Simulation summary

HSE06 on r²SCAN geometries run on a-In-Zn-O (cation ratio In:Zn = 1:5), O atom (bonded to 2 In and 1 Zn; 2.96 Å from the defect) at an O vacancy holding one H (charge -1; as H on metal; the missing O was bonded to 2 In and 2 Zn; nearest metals Zn at 1.8 Å, In at 2.3 Å, In at 2.4 Å, Zn at 2.7 Å and Zn at 3.6 Å) (remark: such values missed their lab check; a learned potential made the glass; it may ionize in a larger cell; metals trap two of the electrons, and in HSE06 such forms are almost never as stable as charge +1) finished: quadrupole coupling C_Q of ¹⁷O = 5.15 MHz
harmonic transition-state theory on optB88-vdW//rev-vdW-DF2 run on reaction Hf(N(CH3)2)4* → Hf(N(CH3)2)3* + N(CH3)2* on Si-terminated HfSi(210) (axes b < c < a) (remark: the same calculation in rev-vdW-DF2 missed its lab check on barriers) finished: log10 of the forward rate constant in s⁻¹ (200 °C) = 8.4, log10 of the forward rate constant in s⁻¹ (300 °C) = 9.3, log10 of the forward rate constant in s⁻¹ (400 °C) = 9.8, log10 of the backward rate constant in s⁻¹ (300 °C, per site at unit coverages) = 2.3, log10 of the reaction probability per collision from the gas (300 °C) = 0.0
r²SCAN+rVV10//rev-vdW-DF2 run on the reaction Rh(C2H4)2* → Rh(C2H4)* + C2H4* on Al/Rh-terminated RhAl(110) precovered with 4.0 Al(CH3) per nm², 1.01 nm² cell (remark: the same calculation in rev-vdW-DF2 missed its lab check on clean surfaces' barriers) finished: energy of the transition state less that on the clean surface, both relative to the gas = -0.36 eV
rev-vdW-DF2 run on clean Mo(110), band of the scissor of CH2 bonded to C and three Mo (one mode per cell) at the reacting site after the step ZnEt2 → ZnEt* + Et*, 1.1 nm² cell (remark: such values missed their lab check in r2SCAN+rVV10; the product may have lower forms) finished: harmonic wavenumber = 1272 cm-1
r²SCAN run on zircon (ZrSiO4), point defect N_O, net spin 1 μB at charge +4 and 2 μB at charge +3 (remark: it has rearranged away from the named sites; the same atoms are lower as another defect; one charge is never the lowest (negative U); this method missed its lab check) finished: transition level above valence band (+4/+3) = 2.11 eV, transition level below conduction band (+4/+3) = 3.13 eV
r²SCAN run on amorphous phase of In-Ga-Zn-O with 5:1:3 cation stoichiometry, O atom (bonded to 3 In at 2.05 to 2.16 Å), defect-free, quenched sample 6 (remark: such values missed their lab check; a learned potential made the glass) finished: quadrupole coupling C_Q of ¹⁷O = 5.61 MHz, field-gradient asymmetry η = 0.22
r²SCAN+rVV10 on rev-vdW-DF2 geometries run on bare RuO2(110) surface, ordered monolayer of the carboxylic acid C13H26O2 (R-COOH → RCOO* + H*, R = dodecyl, H* on a surface anion) (remark: not checked against measurements; r2SCAN+rVV10's magnetism here may be an artefact; a small difference, which magnifies errors; at one density or more, not every molecule is bonded to the surface; at one density or more, protons moved, so the layer isn't quite the equation's product; at one density or more, without spin, though the layer may be magnetic) finished: reaction energy per added molecule (on going from 3.40 to 5.10 per nm², negative if favourable) = -1.6 eV
r²SCAN run on indium antimonide [F-43m], mode I cleavage on (111), cut between atomic planes 2.84 Å apart, with In outermost on one side and Sb on the other (remark: on a k-mesh that may miss the band edges) finished: calculated band gap (at a rigid opening of 1.05 Å) = 0.00 eV, calculated band gap (at a rigid opening of 1.4 Å) = 0.00 eV, calculated band gap (at a rigid opening of 1.9 Å) = 0.00 eV, calculated band gap (at a rigid opening of 2.6 Å) = 0.00 eV, calculated band gap (at a rigid opening of 3.6 Å) = 0.00 eV
LAK on r²SCAN geometries run on Si3Ge:Tl (P-4m2, 4.17% of Si sites, [Tl] = 1.5×10²¹ cm⁻³), ordered alloy, periodic array of neutral dopants, site beside 2 Si and 2 Ge, at the undoped r2SCAN lattice, site symmetry mm2, no spin-orbit coupling (remark: not checked against measurements; another form is close in energy, and other methods may prefer it) finished: shift on doping of the lowest level into which the valence band edge splits = -0.872 eV, spectral weight of the lowest level into which the valence band edge splits = 8 %, shift on doping of the second-lowest level into which the valence band edge splits = -0.743 eV, spectral weight of the second-lowest level into which the valence band edge splits = 11 %, shift on doping of the third-lowest level into which the valence band edge splits = 0.335 eV, spectral weight of the third-lowest level into which the valence band edge splits = 40 %
r²SCAN+rVV10 run on Cl2 on the bare (0001) facet of hexagonal La2O3, coverage 0.83 per nm², intact (remark: partly dissociated, with a bond stretched by over 18%) finished: deformation energy of the surface = 1.22 eV, deformation energy of the adsorbate = 1.30 eV, interaction energy of the deformed adsorbate and surface = -3.75 eV, nonlocal dispersion term of the adsorption energy = -0.24 eV, zero-point energy change on adsorption = 0.03 eV, highest harmonic wavenumber of the adsorbate = 502 cm-1
r²SCAN run on wurtzite gallium nitride, Be_Ga–As_N, charge +1, Cs symmetry, atom: the defect's Be, with 3 N and 1 As as neighbours (remark: the structure may be metastable in r2SCAN; the structure changed as it relaxed) finished: single-atom (Einstein) wavenumber (stiffest axis, with all other atoms held) = 633 cm-1, single-atom (Einstein) wavenumber (middle axis, with all other atoms held) = 622 cm-1, single-atom (Einstein) wavenumber (softest axis, with all other atoms held) = 565 cm-1
r²SCAN+rVV10 run on clean Ag(111), band of the symmetric C-H stretch of CH3 bonded to Si (3 modes per cell) at the reacting site after the step SiMe3(NMe2) → SiMe3* + NMe2*, 1.2 nm² cell (remark: such values missed their lab check in r2SCAN+rVV10; the product may have lower forms) finished: harmonic wavenumber (intensity-weighted mean) = 2976 cm-1, anharmonic wavenumber (Morse estimate) = 2844 cm-1, harmonic wavenumber with D in place of H = 2137 cm-1
r²SCAN molecular dynamics run on bare anatase TiO2(101), recoil ejection of O from the surface, kick 25° from the outward normal at a random open azimuth to the O atom, which has 2 O-Ti bonds to the surface and is outermost, 1.16 nm² cell at 0 K, one trajectory after a recoil of 9.531 eV finished: rise of the O (at 6.16 fs) = 0.56 Å, rise of the O (at 12.83 fs) = 1.03 Å, rise of the O (at 23.12 fs) = 1.56 Å, rise of the O (at 34.39 fs) = 2.01 Å, rise of the O (at 51.13 fs) = 2.51 Å
BEEF-vdW + harmonic transition-state theory on rescaled rev-vdW-DF2 geometries and vibrations run on F in-diffusion at Sc-terminated ScSi(010), axes c < a < b, 1.7 F atoms/nm², from its most stable site on the surface to that up to 2.15 Å deep (remark: not checked against measurements; the saddle leads to a state with a displaced host atom) finished: log10 of the rate constant in s⁻¹ (200 °C) = -27.3, log10 of the rate constant in s⁻¹ (300 °C) = -20.4, log10 of the rate constant in s⁻¹ (400 °C) = -15.5
r²SCAN run on 4H-silicon carbide, O_i–Ga_Si, 4H polytype, charge 0, Cs symmetry, atom: the defect's O, with 1 C, 1 Si and 1 Ga as neighbours finished: single-atom (Einstein) wavenumber (stiffest axis, with all other atoms held) = 958 cm-1, single-atom (Einstein) wavenumber (middle axis, with all other atoms held) = 615 cm-1, single-atom (Einstein) wavenumber (softest axis, with all other atoms held) = 285 cm-1
ωB97M-V//ωB97X-D3(BJ) run on gas-phase dissociative ionization e⁻ + GaMe2(iPr-amd) → GaMe(iPr-amd) + CH3⁺ + 2 e⁻, iPr-amd: N,N'-diisopropylacetamidinato (remark: not checked against measurements) finished: thermochemical threshold energy at 0 K = 13.10 eV
r²SCAN run on In_W substitutional defect in amorphous W50Si20N30, mean over sites (remark: a learned potential made the glass) finished: Bader charge of In = 0.77 e, Bader volume of In = 15.4 Å³, magnetic moment of In = 0 μB, distance from In to its nearest atom = 2.19 Å
HSE run on Zn replacing Al near the interface of an amorphous Al2O3 layer on amorphous In3GaZn2O8, 1.3 Å into the amorphous Al2O3 from interface 1, at a site bonded to 4 O (remark: one site in one model; includes a wider rearrangement of the stack; involves a charge at which the stack's own anions bond to each other; this method missed its lab check; includes rebonding) finished: mass-weighted displacement ΔQ between the charge states (+1/-1) = 15.9 amu^½ Å
r²SCAN with half a core hole run on amorphous phase of In-Ga-Zn-O with 1:4:1 cation stoichiometry, O atom (neighbours Ga at 1.89 Å (which has 4 O), Ga at 1.96 Å (4 O), Ga at 1.98 Å (4 O), Zn at 2.19 Å (4 O); 3.83 Å from the defect) at an O vacancy (charge +2; the missing O was bonded to 3 Ga; nearest metals Ga at 2.4 Å, Ga at 2.8 Å, Ga at 2.9 Å, Ga at 3.2 Å and Ga at 3.3 Å) (remark: such values missed their lab check; a learned potential made the glass; includes a lasting rearrangement of the glass) finished: shift of the onset of the O K-edge absorption (relative to the same atom without the defect) = -0.03 eV, shift of the centroid of the O K-edge absorption (relative to the same atom without the defect) = -0.27 eV
HSE run on baddeleyite-type hafnium oxide, S_O–Ba_Hf, charge +1, spin 1/2, on the O site with 3 Hf at a mean 2.08 Å, about C1 symmetry, nucleus: Ba with 7 O at 2.34 to 3.36 Å and 1 S at 2.84 Å, part of the defect, 2.84 Å from the atom with the most spin (remark: this charge is never the stable one; the isotropic part lacks core polarization) finished: isotropic ¹³⁷Ba hyperfine coupling a = 11.9 MHz, axial ¹³⁷Ba hyperfine coupling b (A∥ = a + 2b) = 16.7 MHz
TASK on r²SCAN geometries run on In_Zn-doped Zn2SnO4 (P4122) at 12.5% site fraction, 3.1×10²¹ In/cm³, periodic array of neutral dopants, site beside 4 O, at the undoped r2SCAN lattice, site symmetry 2, no spin-orbit coupling (remark: the same calculation in HSE06 missed its lab check; another form is close in energy, and other methods may prefer it) finished: optical effective mass of the electrons = 0.596 m_e, unscreened plasma energy = 2.67 eV
LAK on r²SCAN geometries run on V-substituted 4H-SiC (P63mc, 2.78% of Si atoms replaced, dopant density 1.3×10²¹ cm⁻³), periodic array of neutral dopants, site beside 4 C (quasi-cubic), at the undoped r2SCAN lattice, site symmetry m, no spin-orbit coupling (remark: not checked against measurements; another form is close in energy, and other methods may prefer it) finished: calculated mean energy of the second-lowest majority-spin V d level in the gap (above the valence band edge) = 2.07 eV, calculated bottom of the second-lowest majority-spin V d level in the gap (above the valence band edge) = 1.98 eV, calculated top of the second-lowest majority-spin V d level in the gap (above the valence band edge) = 2.11 eV, filling of the second-lowest majority-spin V d level in the gap = 0.0 %, share on V of the second-lowest majority-spin V d level in the gap = 85 %
r²SCAN run on amorphous Ga-Zn oxide (Ga:Zn = 1:1), Zn atom (bonded to 5 O; 3.70 Å from the defect) at an O vacancy with one H 2.2 Å away (charge -1; as H on metal; the missing O was bonded to 1 Ga and 3 Zn; the metals nearest to the vacant site are Ga at 1.5 Å, Zn at 1.7 Å, Zn at 1.8 Å, Zn at 2.0 Å and Ga at 3.3 Å) (remark: such values missed their lab check; a learned potential made the glass; metals trap two of the electrons) finished: quadrupole coupling C_Q of ⁶⁷Zn = -18.0 MHz, field-gradient asymmetry η = 0.32
r²SCAN+rVV10 run on substrate-free ZrO2 film with a thickness of 5 cation layers, cut parallel to the (111) plane of the polar Pca21 crystal, polar axis c, with 1 × (3 O replaced by 2 N) on each face per 46 Å² cell (remark: the same calculation in HSE06 missed its lab check; the k-mesh can miss a band edge) finished: ionisation energy (from the bulk band edge, polarization's positive face) = 5.98 eV